With RPBE on r2SCAN geometries, we obtain for solute Li atoms in tetragonal CuAl$_{2}$ (space group I4/mcm) (rich conditions defined by equilibrium with the elemental solids or by vacancy formation energies falling to zero, other intermetallic or compound phases disregarded) (remark: the same calculation in r2SCAN missed its lab check; this route is in doubt) an equilibrium activation energy of diffusion by Al vacancies, from its most stable site (Cu-rich) of 1.52 eV and an equilibrium activation energy of diffusion by Al vacancies, from its most stable site (Al-rich) of 1.75 eV. With optB86b-vdW on r2SCAN geometries, we obtain for solute Co atoms in cubic Al$_{3}$Sc (space group Pm$\bar{3}$m) (rich conditions defined by equilibrium with the elemental solids or by vacancy formation energies falling to zero, other intermetallic or compound phases disregarded) (remark: the same calculation in r2SCAN missed its lab check) an equilibrium activation energy of diffusion by Al vacancies, from its most stable site (Al-rich) of 2.97 eV and an equilibrium activation energy of diffusion by Al vacancies, from its most stable site (Sc-rich) of 2.33 eV.